initially bare cubic TaN(100), then modified (N replaced by 3 Cl: 5.2 per nm²), recoil ejection of Cl from the surface, single trajectory, topmost Cl bonded to 4 Ta atoms of the slab and given 5.059 eV of kinetic energy along the outward normal, 0.77 nm² supercell, T = 0 K; r2SCAN molecular dynamics (remark: the fragment may still share charge with the slab where its flight was stopped); strongest attractive force pulling the chlorine atom back towards the surface: 1.87 eV/Å; vertical rise Δz of Cl at maximum force: 0.87 angstrom; exit angle relative to the surface normal as the chlorine breaks free: 5 degrees; tangential kinetic energy of the chlorine atom as it breaks free of the surface: 0.01 eV; total kinetic energy of the slab atoms at the moment the Cl comes clear: 0.06 eV; max atomic displacement (slab atoms, at the time of Cl escape): 0.07 angstrom
chlorine-modified reconstructed m-HfO₂(001), with O replaced by 2 Cl (2.8 per 100 Å²), recoil ejection of Cl from the surface, individual trajectory of chlorine recoiling perpendicularly outward from 2.26 Å below the slab's highest atom, initial kinetic energy 7.568 eV, 3 Cl–Hf bonds to the surface, 0 K, 1.06 nm² cell; r2SCAN molecular dynamics; strongest attractive force pulling the chlorine atom back towards the surface: 2.33 eV/Å; vertical rise Δz of Cl at maximum force: 1.43 angstrom; exit angle relative to the surface normal as the chlorine breaks free: 12 degrees; tangential kinetic energy of the chlorine atom as it breaks free of the surface: 0.07 eV; total kinetic energy of the slab atoms at the moment the Cl comes clear: 0.57 eV; max atomic displacement (slab atoms, at the time of Cl escape): 1.05 angstrom